Task: estimate the r2SCAN+rVV10 result for orthorhombic FrEuMnSe3 (Cmcm, #63).
Answer: on-site magnetic moment m_Eu 6.52 μB and on-site magnetic moment m_Mn 4.08 μB